Calculated properties

Compound	Space group	System	Theory	Remark	Result	observed
h-BN	P63/mmc	+3% uniaxial strain along [0001], other dimensions held	non-SCC DFTB+LJ (tight binding)	-	calculated band gap 3.5 eV	unstrained BN (hexagonal, P63/mmc): band gap = 6.4 eV (approximate)
Si5C3	P-43m	+3% biaxial strain in the (001) plane, other dimensions held	Tersoff (force field)	without LO-TO splitting	highest zone-center phonon 817 cm⁻¹	-
Fe13Mn3	P4/mmm, tetragonal	-	PBE	-	volume 11 Å³ per atom	-
NbO4Y	Pmc21, orthorhombic	-	PBE	-	formation energy -3.1 eV per atom	-
Co2H6SnZr	Amm2, orthorhombic	-	r2SCAN	-	magnetic moment 0.3 μB per atom	-
C2Ge2PbSi3	P3m1, trigonal	-	rev-vdW-DF2	-	calculated band gap 0.0 eV	-
Ge4HfNb	F222, orthorhombic	under biaxial strain of +1.5% in the (001) plane	PET-MAD-S 1.6 (machine-learned potential)	-	volume 17 Å³ per atom	-
AgAlCu	C2/m, monoclinic	-	PBEsol+D3(BJ)	-	density of states within about 0.2 eV of the Fermi level 0.242 states/eV per atom	-
MgZnO2	R-3m	-	PBEsol+D3	without LO-TO splitting	highest zone-center phonon 634 cm⁻¹	-
Ga3In2Ti3	P-6m2, hexagonal	-	PET-OMat-S (machine-learned potential)	-	elastic constant C44 43.21 GPa	-
SnSi4CGe4	R3m	-	GFN1-xTB (tight binding)	-	volume 21 Å³ per atom	-
CsNb2O7Tl	P4/mmm, tetragonal	under 4 GPa pressure	PBEsol	-	lattice constant a 3.816 Å; lattice constant c 11.10 Å; density 6.526 g/cm³; mean distance to the nearest neighbour 2.089 Å; shortest distance from Nb to its first shell of neighbours 1.774 Å; longest distance from Nb to its first shell of neighbours 1.956 Å	-